r²SCAN+rVV10 run on BaAg2SiTe2S2 (C2) finished: electrons per atom (filled shells, Ag 4d) = 9.9, band centre from the valence band top (filled shells, Ag 4d) = -4.45 eV, electrons per atom (filled shells, Ba 5p) = 6.0, band centre from the valence band top (filled shells, Ba 5p) = -14.02 eV, electrons per atom (filled shells, Si 3p) = 2.3, electrons per atom (filled shells, Te 5s) = 1.8